Computed values

Ba6Ag3N (P2_1/c, #14)
functional: r2SCAN meta-GGA
cell volume per atom: 38.6 Å³/atom

Pb3Fe2F12 (P-1, #2)
functional: r2SCAN+U
theoretical minimum direct band gap: 3.40 eV
theoretical E_gap with SO coupling: 3.36 eV

MoFe3 (Fm-3m, #225)
functional: HSE06 hybrid DFT
theoretical energy band gap: 0.00 eV

AgCu3Ni4O12 (Im-3, #204)
functional: r2SCAN+U
unscreened Drude plasma frequency ħω_p: 1.73 eV
−Re(ε)/Im(ε) at a wavelength of 633 nm: 0.03
solar absorptance of an opaque sample: 54 %
light transmittance τ_v of a 10 nm layer: 52 %
mean ε2 over 800–2500 nm (interband only, no Drude term): 21

CoRu2Ga3 (P4/mmm, #123)
functional: r2SCAN meta-GGA
real relative permittivity (n² − k²) at 633 nm: -0.57
ε_2 at 633 nm: 12

Co4B2S6O25 (P-1, #2)
functional: r2SCAN+U
average net Bader charge per Co atom: 1.54 e
average net Bader charge per B atom: 2.47 e
average net Bader charge per S atom: 4.12 e
average net Bader charge per O atom: -1.43 e

AgRhF5 (C2/c)
functional: r2SCAN meta-GGA
K/μ: 2.76
longitudinal acoustic velocity: 3.11 km s⁻¹
v_t: 1.54 km s⁻¹
Debye sound velocity v_D: 1.73 km s⁻¹
T_Debye: 214 K
minimum phonon thermal conductivity: 0.59 W/m·K

Ba2PdAl2 (R-3m, #166)
functional: r2SCAN meta-GGA
remark: elastically unstable
ρ_calc: 4.31 g/cm³

C10H9NO2Se (P-1)
functional: r2SCAN+rVV10
average net Bader charge per C atom: 0.25 e
average net Bader charge per H atom: 0.06 e
average net Bader charge per O atom: -1.21 e
average net Bader charge per N atom: -1.26 e
average net Bader charge per Se atom: 0.65 e

KMnTiCl6 (C2/c)
functional: r2SCAN+U+rVV10 shifted to the HSE06 gap
n(589 nm) at 22° from c: 1.75
refractive index at 589 nm in a direction 23° from the a axis: 1.78
refractive index along the b axis at 589 nm: 1.79

Li5NIBr (Imm2, #44)
functional: r2SCAN meta-GGA
N 2p PDOS per atom integrated over occupied states: 5.0
occupied N 2p band centre relative to the VBM: -0.24 eV
I 5p PDOS per atom integrated over occupied states: 5.6
occupied I 5p band centre relative to the VBM: -3.15 eV
Br 4p PDOS per atom integrated over occupied states: 5.7
occupied Br 4p band centre relative to the VBM: -3.59 eV

TaRhGa (P-62m, #189)
functional: r2SCAN meta-GGA
average net Bader charge per Ta atom: 1.16 e
average net Bader charge per Rh atom: -1.12 e
average net Bader charge per Ga atom: -0.03 e